Simulation summary

formula	symmetry	method	remark	magnetic moment per atom [μB/atom]
Ba2PdGa	R3m	rev-vdW-DF2	-	0.0
Sr3Pd4In4	I-43m	r²SCAN	-	0.0
CeNiPtGe2	P21/m	r²SCAN	-	0.0
Hg6Si2O7	C2/m	r²SCAN	-	0.0
Pd7SnSb2	P21/m	r²SCAN	-	0.0
Cs6OBr4	R-3c	r2SCAN+rVV10	-	0.0
ZnIn2SnP4	I-42m	HSE06+D3	-	0.0
BaCdSe2	Pnma	r2SCAN+rVV10	-	0.0
CaIr2P2	P3221	r²SCAN	-	0.0
GaSb24As7S48	Cm	r2SCAN+rVV10	-	0.0
NbRh7	Fm-3m	r²SCAN	-	0.0
Ga5Sb3Te3	Pmm2	r2SCAN+rVV10	-	0.0
Nb2Te2Se	C2/m	r²SCAN	-	0.0
MgNi7C32O32	R3	r2SCAN+rVV10	the magnetic order is undecided	0.0
MgHgSe2	Pmn21	r²SCAN	-	0.0
Hf6CN2	P-31m	r²SCAN	-	0.0